DFT results

HBr-modified Si(100) (5.1 HBr nm⁻² added to the bare p(2×2) buckled-dimer surface), recoil ejection of Br from the surface, outward normal impulse on an outermost bromine atom bound to 1 surface silicon atom, 1.18 nm² simulation cell at 0 K by r²SCAN (remark: Bader's method divides the host's own bonds unreliably) → mean Bader charge ⟨q_Si⟩ of its bonding partners before the recoil 1.24 e